Simulation summary

| Compound | Symmetry | Case | Method | Remark | Result |
|---|---|---|---|---|---|
| tetragonal AuV | P4/mmm, #123 | - | r²SCAN | - | DOS within ~0.2 eV of EF 1.233 states/eV per atom; mean carrier speed at the Fermi energy 3.457 10⁵ m/s |
| tetragonal Au3Co | I4/mmm, #139 | - | HSE06 | not the ground state | DOS within ~0.2 eV of EF 0.298 states/eV per atom; spin polarisation near the Fermi level -21.78 %; maximum local spin moment 2.523 Bohr magnetons |
| tetragonal Pd3Ni4 | I4/mmm, #139 | constrained to the Ni4Ag3 lattice | LDA | - | DOS within ~0.2 eV of EF 1.729 states/eV per atom; spin polarisation near the Fermi level -70.40 %; maximum local spin moment 0.720 Bohr magnetons |
| tetragonal Pt2PuSi2 | P4/nmm, #129 | - | HSE06 | not the ground state | DOS within ~0.2 eV of EF 0.373 states/eV per atom; spin polarisation near the Fermi level -2.16 %; maximum local spin moment 4.929 Bohr magnetons |
| Ta2Se3 | P21/m | +1.5% biaxial strain in the (100) plane | r²SCAN | - | DOS within ~0.2 eV of EF 0.406 states/eV per atom; total energy per atom referenced to zero strain 4.109 meV per atom; direction-averaged in-plane stress σip (positive for tension) 2.094 GPa |
| tetragonal GaSc5Te4 | I4/m, #87 | at 1 GPa | LDA | - | DOS within ~0.2 eV of EF 0.525 states/eV per atom |
| tetragonal SnZn2Ni4Fe | P4/mmm, #123 | - | PBEsol | not the ground state | DOS within ~0.2 eV of EF 0.737 states/eV per atom; spin polarisation near the Fermi level -39.03 %; maximum local spin moment 2.782 Bohr magnetons; MAE per atom (> 0 for easy axis) 0.051 meV per atom; magnetocrystalline anisotropy constant K (K > 0 for an easy axis) 0.670 MJ/m³; μ_orb of the most magnetic element 0.080 Bohr magnetons |
| orthorhombic Ni2TaB4 | Immm, #71 | at 1.5 GPa | SOGGA | - | DOS within ~0.2 eV of EF 0.385 states/eV per atom |
| tetragonal In2Cu2NiAuZr2 | P-4m2, #115 | - | LDA | - | DOS within ~0.2 eV of EF 0.239 states/eV per atom |
| tetragonal ZnCu6Ni | P4/mmm, #123 | -1.5% (001) biaxial strain | r²SCAN | - | DOS within ~0.2 eV of EF 0.352 states/eV per atom; total energy per atom referenced to zero strain 2.361 meV per atom; direction-averaged in-plane stress σip (positive for tension) -2.402 GPa |
| cubic NiInSb | F-43m, #216 | - | MS2 | - | DOS within ~0.2 eV of EF 0.350 states/eV per atom; mean carrier speed at the Fermi energy 7.125 10⁵ m/s |
| trigonal OsNb2 | P-3m1, #164 | constrained to the V2Os lattice | LDA | - | DOS within ~0.2 eV of EF 0.520 states/eV per atom; mean carrier speed at the Fermi energy 7.627 10⁵ m/s |
| rhombohedral ordered PbGe0.5Si0.5 | R3m, #160 | - | PBEsol | - | DOS within ~0.2 eV of EF 0.234 states/eV per atom |
| L12 NbRu3 | Pm-3m | -2.4% uniaxial strain along [110] | r²SCAN | - | DOS within ~0.2 eV of EF 1.069 states/eV per atom; mean carrier speed at the Fermi energy 4.952 10⁵ m/s; uniaxial stress (tension positive) -9.087 GPa |
| hexagonal InKRbSb | P-6m2, #187 | - | PBEsol | - | DOS within ~0.2 eV of EF 0.525 states/eV per atom |
| orthorhombic GaTi2 | Cmcm, #63 | - | mBEEF | doubtful: the average over energy may be far from the value at the Fermi level itself, and can even change the other way | DOS within ~0.2 eV of EF 0.889 states/eV per atom |
| rhombohedral SnCu6 | R-3m, #166 | - | optB88-vdW | - | DOS within ~0.2 eV of EF 0.286 states/eV per atom |
| rhombohedral ordered InAs0.2Sb0.8 | R3m, #160 | +4.5% (0001) biaxial strain | PBEsol | - | DOS within ~0.2 eV of EF 0.092 states/eV per atom; total energy per atom referenced to zero strain 34.66 meV per atom; direction-averaged in-plane stress σip (positive for tension) 3.447 GPa |
| tetragonal CoCeGeH | P4/nmm, #129 | - | PBEsol | doubtful: the average over energy may be far from the value at the Fermi level itself, and can even change the other way | DOS within ~0.2 eV of EF 1.300 states/eV per atom |
| Ta2SiGe | Pmc21 | - | PBEsol | - | DOS within ~0.2 eV of EF 0.717 states/eV per atom |
| tetragonal Pt4Fe2MoCu | P4/mmm, #123 | +1.5% (001) biaxial strain | PBEsol+SOC | - | DOS within ~0.2 eV of EF 0.683 states/eV per atom; maximum local spin moment 2.896 Bohr magnetons; largest absolute orbital contribution to an atom's magnetic moment 0.067 Bohr magnetons |
| LuRh2Ni | P4/mmm | - | LDA | - | DOS within ~0.2 eV of EF 1.232 states/eV per atom; mean carrier speed at the Fermi energy 3.063 10⁵ m/s |
| orthorhombic CuPt5 | Cmmm, #65 | - | HSE06 | - | DOS within ~0.2 eV of EF 0.560 states/eV per atom |
| tetragonal Rh5PdCe2B2 | I4/mmm, #139 | - | r²SCAN | - | DOS within ~0.2 eV of EF 1.918 states/eV per atom; spin polarisation near the Fermi level 92.44 %; maximum local spin moment 0.484 Bohr magnetons |
| tetragonal Rh2CrAg | P4/mmm, #123 | constrained to the MgCrRh2 lattice | r2SCAN-L | - | DOS within ~0.2 eV of EF 1.032 states/eV per atom; mean carrier speed at the Fermi energy 2.398 10⁵ m/s; spin polarisation near the Fermi level 24.34 %; maximum local spin moment 2.028 Bohr magnetons |
| tetragonal Sc5PSe4 | I4/m, #87 | uniaxial strain ∥ [100]: -0.8% | vdW-DF-cx | - | DOS within ~0.2 eV of EF 0.501 states/eV per atom |
| tetragonal Al2Ta2Ti | P4/mbm, #127 | constrained to the TiMo2Al2 lattice | HSE12 | - | DOS within ~0.2 eV of EF 0.358 states/eV per atom |
| Ti3Mo4 | I4/mmm | - | WC | - | DOS within ~0.2 eV of EF 1.083 states/eV per atom |
| orthorhombic In2AgNi2Pd | Cmmm, #65 | - | WC | - | DOS within ~0.2 eV of EF 0.600 states/eV per atom |
| LaAg2Pb2 | I4/mmm | - | SCAN+rVV10 | - | DOS within ~0.2 eV of EF 0.251 states/eV per atom |
| tetragonal AgPd2Cr | P4/mmm, #123 | at 16 GPa | r²SCAN | - | DOS within ~0.2 eV of EF 0.605 states/eV per atom; mean carrier speed at the Fermi energy 4.282 10⁵ m/s; spin polarisation near the Fermi level 61.06 %; maximum local spin moment 3.544 Bohr magnetons |
| cubic TaHf | Pm-3m, #221 | -2.25% biaxial (001) strain at constant perpendicular cell length | r²SCAN | - | DOS within ~0.2 eV of EF 1.707 states/eV per atom; mean carrier speed at the Fermi energy 4.560 10⁵ m/s; total energy per atom referenced to zero strain 18.17 meV per atom; direction-averaged in-plane stress σip (positive for tension) -7.029 GPa |